DFT results

At the TASK level, a vacant O site near the interface of the ZrO2/SiO2 stack on the (001) face of Si (4.7 Å from the second SiO2/ZrO2 interface, numbered 3, into amorphous ZrO2, 3 Zr bonded) (remark: one site in one model; shallow levels aren't counted; the defect moves or rebonds away from this site; a lower structure may be missing) shows a stable defect charge state q from VBM to CBM of Si of 2 e.
According to rev-vdW-DF2, titanium cluster (n = 6) on a bare monoclinic-phase HfO2(-111) substrate (no chemical reaction with the support) (remark: the same calculation in r2SCAN+rVV10 missed its lab check; rests on an intact structure that is metastable against reacting with the surface; the flat form isn't level) has an E_upright/heaped − E_flat of -1.02 eV.
At the r²SCAN+rVV10 level, a Cl atom (in Cl2Si; bonded to Si, and to Al of the surface; Cl-Si 2.35 Å, Cl-surface Al 2.28 Å) of the adsorbed product of the step SiCl3* → SiCl2* + Cl* (earlier: Si2Cl6 dissociates at its bond to SiCl3; SiCl3 = trichlorosilyl) on bare, unpassivated (0001) surface of the α polymorph of Al2O3 (surface coverage 0.73 nm⁻²) (remark: the product may have lower forms) shows a vertical distance above the highest heavy atom of the adsorbate-free surface of 2.4 Å.
At the r²SCAN on r²SCAN+rVV10 geometries level, intact adsorbed MoF6 on hydroxylated wurtzite ZnO(0001), with 5.6 bridging OH per nm² (coverage 0.92 per nm²) (remark: the slab has an unscreened polarization field; partly dissociated, with a bond stretched by over 18%; a bond of the surface opens) shows an adsorbate-induced VL shift vs. the surface before adsorption of 2.56 eV.